{"formula": "Ta2CoAs", "sg": "P21/m", "xc": "r²SCAN", "volume [Å³/atom]": 15}
{"formula": "Rb2KTbF6", "sg": "P21/c, no. 14", "xc": "r²SCAN", "volume [Å³/atom]": 20}
{"formula": "MgCdPdF6", "sg": "P-31c", "xc": "r²SCAN", "volume [Å³/atom]": 13}
{"formula": "BaAu6In4", "sg": "P-6", "xc": "r²SCAN", "volume [Å³/atom]": 22}
{"formula": "Pa2O2Se", "sg": "P-3m1", "xc": "r²SCAN", "volume [Å³/atom]": 18}
{"formula": "HfZr2Pd2", "sg": "P4/mbm, no. 127", "xc": "r²SCAN", "volume [Å³/atom]": 20}
{"formula": "ordered Hf0.2Zr0.8", "sg": "Imma, no. 74", "xc": "r²SCAN", "volume [Å³/atom]": 23}
{"formula": "Rb2NaAmF6", "sg": "I4/m, no. 87", "xc": "r²SCAN", "volume [Å³/atom]": 18}
{"formula": "CdMnBr4", "sg": "R-3m, no. 166", "xc": "r2SCAN+U+rVV10", "volume [Å³/atom]": 28}
{"formula": "PbPdNpO6", "sg": "P-31c, no. 163", "xc": "r²SCAN", "volume [Å³/atom]": 15}
{"formula": "Sc2ZnIn", "sg": "P4/mmm, no. 123", "xc": "r²SCAN", "volume [Å³/atom]": 21}
{"formula": "NiRh2Zn", "sg": "Cm, no. 8", "xc": "r²SCAN", "volume [Å³/atom]": 13}